Calculations on RuGe in C2/m (-1% uniaxial strain along [001]) with PET-OMAD-S (machine-learned potential) yield a cell volume per atom of 14.9 Å³/atom.

Calculations on Ni8Bi2P in Immm with HISS yield a density of states N(E) averaged over approximately EF ± 0.4 eV of 0.407 states/eV per atom.

With DFT-HSE06, we obtain for Na6AsPS8 in Pm, no. 6 (+2% [001] uniaxial strain) a calculated minimum direct energy gap of 3.418 eV.

Calculations on CoPd7Si2 in I4/mmm, no. 139 with MACE-MPA-0 (machine-learned potential) yield a cell volume per atom of 15.2 Å³/atom.

Calculations on Cu2HgPbS2Te2 in Fmm2, no. 42 with DFT-PBEsol yield a calculated bandgap of 0.00 eV.

With DFT-r2SCAN, we obtain for manganese aluminium boride MAB phase (-2.4% biaxial strain parallel to (100)) a net magnetization of 0.15 μB per atom.

With DFT-HSE06, we obtain for Li4Ba2SrCaP4 in C2/m (-1.5% uniaxial strain along [100]) a cell volume per atom of 22.6 Å³/atom.

Calculations on Ti3Nb2V2N7 in R3m, no. 160 (+0.75% biaxial strain parallel to (0001)) with PET-MAD-S 1.6 (machine-learned potential) yield a cell volume per atom of 9.7 Å³/atom.